formula & case & method & remark & core-level O 1s binding-energy shift (relative to its element's mean in the defect-free film) [eV] \\
\hline
amorphous InGaZnO4 (cooled at 270 K/ps) & O atom (neighbours Zn at 1.96 Å (which has 4 O), Zn at 1.99 Å (5 O), In at 2.08 Å (4 O), Zn at 2.16 Å (4 O); 3.14 Å from the defect) at an O vacancy holding one H (charge +1; as H on metal; the missing O was bonded to 2 In and 1 Ga; nearest metals Ga at 1.5 Å, In at 2.2 Å, In at 2.7 Å, Ga at 3.5 Å and Ga at 3.6 Å) & r2SCAN ΔSCF & not checked against measurements; a learned potential made the glass; without the cell's charged background, about 0.2 eV higher per unit of positive charge & -0.23 \\